Computed values

When CaB2O4(II) is calculated with r2SCAN, the low-frequency dielectric constant is 7.2.

When Cr2Ti2O7 (space group P-1) is calculated with r²SCAN+U, with HSE06's ε∞, the low-frequency dielectric constant is 20.5.

We ran HSEsol on BaYMnH6 (space group F-43m) and found that its low-frequency dielectric constant is 55.3.

When TiPoO4 (space group C2/c) is calculated with r²SCANh, the low-frequency dielectric constant is 114.1.

We ran HSEsol on AgMgGaSe3 (space group Cm) and found that its low-frequency dielectric constant is 8.5.

When LaHgGaTiO6 (space group Pc) is calculated with r²SCANh, the low-frequency dielectric constant is 42.6.

When Sr3CaB8O16 (space group P-1) is calculated with r2SCAN, the low-frequency dielectric constant is 6.7.

When Ti5WO13 (space group P-1) is calculated with HSE06, the low-frequency dielectric constant is 53.9.